DFT (LDA) predicts that CoPt3Al4 (Im-3m) (remark: doubtful: it includes the strain energy of another functional's geometry) has a CoAl–PtAl mixing energy (Pm-3m endmembers as reference) of 41.99 meV atom⁻¹. MS1 gives tetragonal CoPtAl2 (P4/mmm) (remark: doubtful: the cell and its end members may not have kept one structure) a CoAl–PtAl mixing energy (Pm-3m endmembers as reference) of -0.375 meV atom⁻¹.